Computed values

When a single O atom inserted into amorphous Pd80Si20 (neglecting quantum-mechanical tunneling, mean for the set of cells) is calculated with RPBE + harmonic transition-state theory on rescaled r2SCAN geometries and vibrations (remark: not checked against measurements; for H in metallic glasses such barriers are mostly above the measured ones; a learned potential made the glass; may be off by several orders of magnitude), the common logarithm of the diffusion coefficient D (m² s⁻¹) at 25 °C is -28.9, the common logarithm of the diffusion coefficient D (m² s⁻¹) at 100 °C is -24.5 and the common logarithm of the diffusion coefficient D (m² s⁻¹) at 400 °C is -16.6.

When an extra C atom in amorphous Ru72B28 (mean over cells, no tunneling) is calculated with r2SCAN + harmonic transition-state theory (remark: not checked against measurements; a site's energy may be too low, if the glass itself settled; a most stable site has a host atom moved to another place, and a lower one may have been missed; for H in metallic glasses such barriers are mostly above the measured ones; a learned potential made the glass; may be off by several orders of magnitude), the common logarithm of the diffusion coefficient D (m² s⁻¹) at 25 °C is -35.5, the common logarithm of the diffusion coefficient D (m² s⁻¹) at 100 °C is -29.7 and the common logarithm of the diffusion coefficient D (m² s⁻¹) at 400 °C is -19.4.